First-principles data

r2SCAN+rVV10 with HSE06 band edges run on Ba2ZrO4(001)/Sr2TiO4(001) interface finished: valence offset (film less substrate) = -0.176 eV, conduction offset (film less substrate) = 0.900 eV
r2SCAN+rVV10 with HSE06 band edges run on ZnO(10-10)/LiCl(100) interface finished: valence offset (film less substrate) = 1.05 eV, conduction offset (film less substrate) = -4.33 eV
r2SCAN+rVV10 run on La2Zr2O7(110) with a CuAl(11-2) overlayer finished: shortest distance across = 1.78 Å, interface dipole = 1.81 eV
r2SCAN+rVV10 run on LiCl(100) with a KF(100) overlayer finished: work of separation = 0.358 J/m², shortest distance across = 2.69 Å, interface dipole = -2.05 eV
r2SCAN+rVV10 with HSE06 band edges run on Hf2S(0001) on CaI2(0001) (remark: this method failed a lab check: a barrier's change between two metals on one substrate) finished: electron barrier = 0.636 eV, hole barrier = 3.64 eV
r2SCAN+rVV10 with HSE06 band edges run on CaMg2As2(10-11)/Ba2In2O5(100) interface finished: valence offset (film less substrate) = 0.898 eV, conduction offset (film less substrate) = 0.561 eV
r2SCAN+rVV10 with HSE06 band edges run on InGaO3(10-12)/Ba3As14(001) interface finished: valence offset (film less substrate) = -2.52 eV, conduction offset (film less substrate) = -0.984 eV
r2SCAN+rVV10 run on Fm-3m CaO(100) on F-43m BAs(100) finished: work of separation = 1.59 J/m², shortest distance across = 1.48 Å, interface dipole = -3.34 eV